DFT results

1. [ScF$_{3}$(OH)(H$_{2}$O)$_{2}$]⁻(aq), octahedral coordination, spin singlet: B3LYP-D4/C-PCM with 12 explicit outer waters mean length of the Sc–F bonds 2.006 Å, average Sc–OH bond length 2.034 Å, mean Sc–O(H2O) bond length 2.268 Å, count of donated hydrogen bonds to outer-sphere water 5, number of H-bonds accepted from outer-shell waters 7